Simulation summary

Calculations on a N atom occupying a P lattice site in skutterudite iridium triphosphide with r2SCAN with HSE06 band edges yield a number of unpaired spins in charge state 0 of 0.00, a number of unpaired spins in charge state -1 of 1 and a number of unpaired spins in charge state -2 of 0.00.

Calculations on a GaCo3Ge2(10-11) slab (P6/mmm, hexagonal) (outermost layer half a layer of Co, subsurface Ge) with r2SCAN yield a work function of 4.40 eV.

With r2SCAN with HSE06 band edges, we obtain for a Ti atom occupying a C lattice site in Si2CN4 (Aea2, orthorhombic) a number of unpaired spins in charge state +2 of 0.00, a number of unpaired spins in charge state +1 of 1, a number of unpaired spins in charge state 0 of 0.00, a number of unpaired spins in charge state -1 of 1, a number of unpaired spins in charge state -2 of 0.00 and a number of unpaired spins in charge state -3 of 1.

Calculations on a Ti2SrO5(100) slab (C2, monoclinic) (outermost layer O, subsurface Sr, from the bulk band edges) with r2SCAN yield an E_vac − E_CBM of 4.24 eV.

With r2SCAN on a learned potential's paths, we obtain for Al migration by the vacancy mechanism in Cr2AlC MAX phase (P63/mmc) (path: the easiest) a migration energy of 0.84 eV.

With HSE06, we obtain for the (01-1) surface of CuSeO4·5H2O (P-1) (ending in O (out of O2H) over H, OH, OH (out of O2H) and OH, from the bulk band edges) an E_vac − E_VBM of 8.30 eV.

With r2SCAN with HSE06 band edges, we obtain for Te on As's site in Ti2Rh2SbAs (Pm) (site 1b at 0.62 0.5 0.37, in the growth that favours it most) a ΔHf (EF = E_VBM + Eg/2) of 0.01 eV.

Calculations on an As vacancy defect in Cu4KAsS4 (P21, monoclinic) (under the most favorable growth conditions for the defect) with r2SCAN with HSE06 band edges (remark: further charges may be stable) yield an energy of formation for net charge +1 with the electron chemical potential at the VBM of 1.11 eV, an energy of formation for net charge 0 with the electron chemical potential at the VBM of 2.13 eV, an energy of formation for net charge -2 with the electron chemical potential at the VBM of 4.04 eV and an energy of formation for net charge -3 with the electron chemical potential at the VBM of 5.78 eV.

With r2SCAN with HSE06 band edges, we obtain for C on O's site in SrAs2O6 (P-31m) (remark: further charges may be stable) a number of unpaired spins in charge state +4 of 0.00, a number of unpaired spins in charge state +3 of 1, a number of unpaired spins in charge state +2 of 0.00, a number of unpaired spins in charge state +1 of 1 and a number of unpaired spins in charge state 0 of 0.00.

Calculations on a Ba antisite on the Mg site in Mg2BaP2 (P-3m1, trigonal) with r2SCAN+rVV10 with HSE06 band edges yield a (+1/0) thermodynamic transition level above the valence band edge of 0.10 eV and a (+1/0) thermodynamic transition level below the conduction band edge of 1.68 eV.

Calculations on a ZrCa2Si4O12(001) slab (P21/m, monoclinic) (outermost layer 2 O, subsurface 2 Zr, from the bulk band edges) with HSE06 yield an E_vac − E_VBM of 8.43 eV.

Calculations on an O atom occupying an As lattice site in orthorhombic Ca3AsN with r2SCAN with HSE06 band edges yield a ZPL for capture of a valence-band hole (initial charge state 0) of 1.12 eV, a reorganization energy for hole capture by the q = 0 defect of 0.63 eV, an average phonon energy for hole capture in charge state 0 of 34 meV, a Huang–Rhys factor S (lower bound, hole capture, q = 0) of 18.6, a classical barrier for nonradiative hole capture in charge state 0 of 0.09 eV and a vertical emission energy for radiative hole capture by the 0 state of 0.49 eV.

Calculations on an As atom occupying a Se lattice site in PtTeSe4 (C2/m, monoclinic) (Wyckoff 4i, x = 0.38, y = 0, z = 0.09, growth conditions giving the defect its lowest formation energy) with r2SCAN+rVV10 with HSE06 band edges yield a ΔHf (EF = E_VBM + Eg/2) of 0.45 eV.

With r2SCAN, we obtain for a NiLaSb(111) slab (F-43m, cubic) (outermost layer half a layer of La, subsurface Sb and, on the other side, outermost layer half a layer of La, subsurface Ni) an average surface energy of 1.32 J m⁻², a filled surface-state level above Ev of 0.25 eV and a mean tensile surface stress averaged over in-plane directions of 1.6 N/m.

With r2SCAN+rVV10, we obtain for a TmTlSe2(0001) slab (R-3m, rhombohedral) (outermost layer half a layer of Tl, subsurface Se) a γ_surf of 0.34 J m⁻².

Calculations on stannite Cu2MnSnSe4 (I-42m) with r2SCAN yield a magnetization M of 0.00 μB per atom.

With DD-RSH-CAM, we obtain for a N atom occupying a Te lattice site in MgCu2SiTeSe3 (Cm, monoclinic) a (0/−1) thermodynamic transition level above the valence band edge of 0.08 eV and a (0/−1) thermodynamic transition level below the conduction band edge of 2.19 eV.

With r2SCAN, we obtain for a Mg15Si(10-11) slab (P-6m2, hexagonal) (outermost layer 4 Mg, subsurface 4 Mg and Mg3Si and, on the other side, outermost layer 4 Mg, subsurface Mg3Si) an average surface energy of 0.70 J m⁻² and a mean tensile surface stress averaged over in-plane directions of 1.3 N/m.

Calculations on the (101) surface of AgCuZnSnTe4 (I-4) (ending in Ag over Te and, on the other side, ending in Te over Sn) with r2SCAN+rVV10 yield an average surface energy of 0.54 J m⁻² and a mean tensile surface stress averaged over in-plane directions of 0.2 N/m.

Calculations on a substitutionally disordered alloy of Ca0.5Sr0.5Rh2Ge2 (I4/mmm, tetragonal) with r2SCAN yield a mean nearest-neighbor Ca–Rh bond distance of 3.36 Å, a mean nearest-neighbor Ca–Ge bond distance of 3.24 Å, a mean nearest-neighbor Sr–Rh bond distance of 3.38 Å and a mean nearest-neighbor Sr–Ge bond distance of 3.27 Å.

Calculations on a hole trapped by its own lattice distortion in Ga2TeS4 (I4/m, tetragonal) with r2SCAN+rVV10 yield an energy level above the valence band maximum of 0.61 eV, a lattice distortion energy of 0.61 eV and a hopping activation energy Ea of 0.00 eV.

Calculations on interstitial N in wurtzite GaN (P63mc) with HSE06 yield a (0/−1) thermodynamic transition level above the valence band edge of 2.60 eV and a (0/−1) thermodynamic transition level below the conduction band edge of 0.60 eV.

With r2SCAN, we obtain for a SnSrSiO5(10-2) slab (C2/c, monoclinic) (outermost layer 2 O, subsurface SrSnSiO) a γ_surf of 1.67 J m⁻².

Calculations on migration of the H interstitial in α-quartz silica (1- charge state) with RPA+ on HSE06's orbitals (remark: this method missed its lab check) yield a diffusion barrier along [0 0 1] of 0.33 eV.

With r2SCAN, we obtain for a ternary skutterudite Rh2Ge3Se3(01-12) slab (outermost layer half a layer of Rh4Ge2Se2, subsurface 2 Se, from the bulk band edges) an E_vac − E_VBM of 4.62 eV.

Calculations on a Cr5AlSe8(311) slab (F-43m, cubic) (outermost layer Cr (out of 3 Cr), subsurface 2 Se (out of 3 Se) and Cr) with r2SCAN yield a work function of 4.26 eV.

With r2SCAN+rVV10, we obtain for CaAl2N8H16 (Pc, monoclinic) a stacking period per layer in the parent crystal of 6.19 Å and a closest interlayer contact distance of 2.03 Å.

With r2SCAN with HSE06 band edges, we obtain for Sr vacancy in Sr6SnO8 (Fm-3m) a no-phonon line energy for electron trapping by the defect in charge state -1 of 2.31 eV, an E_rel (e⁻ capture at q = -1) of 1.06 eV, an average phonon energy ⟨ħω⟩ for electron trapping at a defect of charge -1 of 43 meV, a lower limit on the Huang–Rhys factor for electron capture by a center of charge -1 of 24.4, a configuration-coordinate crossing-point barrier for electron capture by the -1 charge state of 0.37 eV and a free-to-bound emission peak (radiative electron capture, initial q = -1) of 1.25 eV.

Calculations on a C atom occupying an As lattice site in BeAs2 (C2/c, monoclinic) (at (0.17, 0.06, 0.93), Wyckoff 8f) with HSE06 yield a (0/−1) thermodynamic transition level above the valence band edge of 0.03 eV and a (0/−1) thermodynamic transition level below the conduction band edge of 0.98 eV.

With HSE06, we obtain for a F atom occupying a S lattice site in ordered AgGaSe1.5S0.5 (C2, monoclinic) a (+1/−1) thermodynamic transition level above the valence band edge of 1.41 eV and a (+1/−1) thermodynamic transition level below the conduction band edge of 0.23 eV.

Calculations on the Cd self-interstitial in ordered Hg0.25Cd0.75S (P-43m, cubic) with HSE06 (remark: further charges may be stable) yield a (+2/+1) thermodynamic transition level above the valence band edge of 1.61 eV, a (+2/+1) thermodynamic transition level below the conduction band edge of 0.06 eV, a (+1/0) thermodynamic transition level above the valence band edge of 1.65 eV and a (+1/0) thermodynamic transition level below the conduction band edge of 0.01 eV.

With r2SCAN, we obtain for Al on C's site next to S on C's site in C (Fd-3m) a binding energy (positive if bound) for Al_C⁻¹ + S_C⁺² -> (Al_C-S_C)⁺¹ of 2.53 eV, a binding energy (positive if bound) for Al_C⁻¹ + S_C⁺¹ -> (Al_C-S_C)⁰ of 1.01 eV and a binding energy (positive if bound) for Al_C⁻¹ + S_C⁰ -> (Al_C-S_C)⁻¹ of 0.33 eV.